First-principles data

| formula | symmetry | theory | net magnetization [Bohr magnetons per atom] |
|---|---|---|---|
| LiCaHg | Imm2 | PBEsol | 0.0 |
| KRh2P2 | I4/mmm | r2SCAN+rVV10 | 0.0 |
| ordered GeI0.5Cl3.5 | Pm | rev-vdW-DF2 | 0.0 |
| Th5Sb4 | P63/mcm | r2SCAN+rVV10 | 0.0 |